First-principles data

CdSiTe4Tl2 in I-42m by r2SCAN+rVV10 -> formation energy from the elements -0.35 eV per atom
α-MoNiO4 in C2/m by r2SCAN+U, with HSE06's ε∞ -> highest zone-centre phonon wavenumber with the longitudinal-optical (LO) correction 1024 cm⁻¹, largest principal refractive index 2.15